Calculated properties

compound, system, method, remark, ionisation energy [eV]
SnSSe, free-standing 2D crystal, DFT-LDA, doubtful, 6.1